Calculated properties

Within PBEsol on r2SCAN geometries, Ta migration by the vacancy mechanism in IrAl (Pm-3m) (on Ir's site, paired with a vacancy of Ir) is found to have a local magnetic moment on Ta in the most stable configuration of 0 Bohr magnetons.